Calculated properties

2H-AgInO2 (P63/mmc)
functional: GGA-PBE
remark: doubtful: the gap is so narrow that the bands may be inverted
hole effective mass (harmonic mean over directions): 2.101 mₑ

Al8NiLa2 (P4/mmm), +2.25% shear deformation between [001] and [110]
functional: GGA-PBEsol
density of electronic states g(E) within roughly 0.4 eV on either side of the Fermi level: 0.396 states/eV per atom